Simulation summary

PBEsol+SOC predicts that the Au_Mg defect in ZnAg2Mg (space group #225) (1 out of 8) (remark: doubtful) has a ΔE_sub of 0.66 eV.